Simulation summary

At the HSE06 level, Pb₄CdTe₂S₃ (Immm) (remark: doubtful: the cell and its end members may not have kept one structure) shows an energy of mixing from Pb4CdTe5 and Pb4CdS5 in the Immm structure of 39.14 meV/atom.

According to PBEsol, Pb₄CdTe₃S₂ (Imm2) (remark: doubtful: the cell and its end members may not have kept one structure) has an energy of mixing from Pb4CdTe5 and Pb4CdS5 in the Immm structure of 46.47 meV/atom.